RPA@r2SCAN run on Cu2NbVO6 (R3) (remark: doubtful: the cell and its end members may not have kept one structure) finished: alloy formation enthalpy from the R-3 parent compounds CuVO3 and CuNbO3 = 6.494 meV per atom